First-principles data

Mg3La3Pt2Pd [P-62m, hexagonal] (biaxially strained by -1% in the (0001) plane) was studied in SCAN, where its electronic DOS in a window of about ±0.2 eV centered on the Fermi energy equals 0.732 states/eV per atom.

Within GGA-PBEsol, PtTi4Al5 [P4/m, tetragonal] is found to have an electronic DOS in a window of about ±0.2 eV centered on the Fermi energy of 0.607 states/eV per atom.

Within HSE, HgSc2Zr [P4/mmm] (on the lattice of MgSc2Zr) is found to have an electronic DOS in a window of about ±0.2 eV centered on the Fermi energy of 0.538 states/eV per atom and an average Fermi velocity of 4.213 10⁵ m/s.

Within HSE, Mn5Fe2Pt3 [P4/mmm, tetragonal] is found to have an electronic DOS in a window of about ±0.2 eV centered on the Fermi energy of 0.303 states/eV per atom, a spin polarization near E_F of 53.52 % and a largest atomic spin magnetic moment of 4.311 μ_B.

InGa2AuP4 [P-42m, tetragonal] was studied in r²SCAN, where its electronic DOS in a window of about ±0.2 eV centered on the Fermi energy equals 0.409 states/eV per atom.

TiFeGa [I4mm] was studied in GGA-PBEsol, where its electronic DOS in a window of about ±0.2 eV centered on the Fermi energy equals 0.561 states/eV per atom, its average Fermi velocity equals 1.968 10⁵ m/s, its spin polarization near E_F equals 25.62 %, its polycrystalline shear modulus in the Voigt-Reuss-Hill approximation equals 69.41 GPa, its Young's modulus (Voigt–Reuss–Hill average) equals 182.1 GPa and its second-order elastic constant C11 equals 219.1 GPa.

Within GGA-PBEsol, Hf6CN2 [P-31m, trigonal] is found to have an electronic DOS in a window of about ±0.2 eV centered on the Fermi energy of 0.867 states/eV per atom.

Within HSE, Mn2GeAl [P4/mmm] is found to have an electronic DOS in a window of about ±0.2 eV centered on the Fermi energy of 0.459 states/eV per atom, a spin polarization near E_F of -55.13 % and a largest atomic spin magnetic moment of 3.215 μ_B.